DFT results

## monoclinic HfO2 (P21/c), C on O's site, on the O site with 3 Hf neighbours at a mean 2.08 Å, net spin 0 μB at charge +2 and 1 μB at charge +1, in a metastable form at charge +2
DD-r2SCAN + one-dimensional multiphonon theory with HSE06 coupling results
remark: one charge is never the lowest (negative U); the spin is unsure; a lower electronic state was found; the host also self-traps holes; such values missed their lab check badly, and real capture can be far faster
direct nonradiative multiphonon hole capture cross section at T = 300 K, initial charge state +1: 2e-24 cm²